r2SCAN+rVV10 run on C12H11Fe2NO8S2 in P-1 finished: C 2p electron count per atom (filled states) = 2.4, centroid of the occupied C 2p PDOS (E_VBM = 0) = -6.19 eV, O 2p electron count per atom (filled states) = 4.4, centroid of the occupied O 2p PDOS (E_VBM = 0) = -6.28 eV, S 3p electron count per atom (filled states) = 4.2, centroid of the occupied S 3p PDOS (E_VBM = 0) = -3.15 eV